At the PBE0-D3(BJ)/SMD//B3LYP-D4 level, the aqueous oxidation of the Si-H bond of Si-H on the dimer of a nine-atom cage cut from Si(100) and capped with H (a cluster model of silicon) by peracetic acid with HF (3 further explicit waters, etchant at 1 mol/L, its parts already together, one-step oxidation) (remark: this method missed its lab check) shows a G(reactant complex) − G(separated reactants) at 25 °C of 20.8 kJ mol⁻¹, a Gibbs energy of activation Δ‡G from separate reactants (T = 25 °C, making Si–O and H–O, breaking Si–H and O–O, transferring 4 H) of 112.2 kJ mol⁻¹ and a relative Gibbs energy of the post-reaction complex (25 °C, separated reactants as zero) of -386.9 kJ mol⁻¹.
At the ωB97M-V/C-PCM//B3LYP-D4 level, the H₃PO₄-promoted hydrolytic scission of the Si–O bond of SiF₂-O in the cyclic cluster SiF₂O(SiH₂O) modelling strained SiO₂, in water (3 further explicit waters, etchant at 1 mol/L, associative path) (remark: this method missed its lab check) shows a G(reactant complex) − G(separated reactants) at 25 °C of 29.3 kJ mol⁻¹, a Gibbs free energy of the intermediate (adduct) relative to the separated reactants at 25 °C of -25.8 kJ mol⁻¹ and a relative Gibbs energy of the post-reaction complex (25 °C, separated reactants as zero) of -106.9 kJ mol⁻¹.